Simulation summary

PBEsol gives Mg2LuBiO6 (R3) a ΔHf of -2.37 eV/atom.

SevenNet-l3i5 (machine-learned potential) gives CuGeP2 (I-42d) a Hill-averaged shear modulus GH of 24.85 GPa, a Hill-averaged Young's modulus of 68.37 GPa, a stiffness matrix element C11 of 109.0 GPa, a stiffness matrix element C12 of 86.23 GPa, a stiffness matrix element C13 of 79.55 GPa and a stiffness matrix element C33 of 114.9 GPa.

PBEsol predicts that Ga2Al5P4As3 (R3m) (+0.5% biaxial strain in the (10-10) plane) (remark: doubtful) has an electron effective mass m* of 0.34 m₀.

PBEsol predicts that TiRu2Ni (P4/mmm) (using the WRu2Ni cell parameters) has a net spin moment of 0.00 Bohr magnetons per atom.

HISS gives BaEuAg2Cu2Ge4 (C222) (uniaxial [001] strain of +2%, laterally clamped) a degree of spin polarisation around EF of -0.16 % and a largest local magnetic moment (spin contribution) of 6.972 Bohr magnetons.

HSE06 gives manganese tetraboride (MnB4) (Immm) (120° spin spiral) a net spin moment of 0.00 Bohr magnetons per atom.

r2SCAN gives Mg2LaNi (Cmcm) a calculated band-gap energy of 0.00 eV.

LDA predicts that HfTiVTe6 (P3m1) has a near-Fermi-level density of states (DOS, window half-width ≈ 0.2 eV) of 0.581 states/eV per atom, a degree of spin polarisation around EF of 37.54 % and a largest local magnetic moment (spin contribution) of 1.244 Bohr magnetons.